Calculated properties

PBEsol run on O at the Σ5 (001) twist grain boundary in fcc Rh, A = 0.72 nm² per solute (remark: the same calculation in r2SCAN missed its lab check) finished: segregation energy at the most stable site, relative to an interstitial site in bulk Rh (negative = favorable segregation) = -1.14 eV
PBEsol run on N at the Rh/TiN coincidence interface (Rh(111) ∥ TiN(111), N-terminated), Γ = 1/1.00 atoms/nm², 16:13 interface supercell, twisted by 13.9°, TiN lattice strained -0.4% and -0.4% (remark: not checked against measurements; an idealized interface, with no sites tried inside the TiN) finished: segregation energy at the most stable site, relative to an interstitial site in bulk Rh (negative = favorable segregation) = -0.25 eV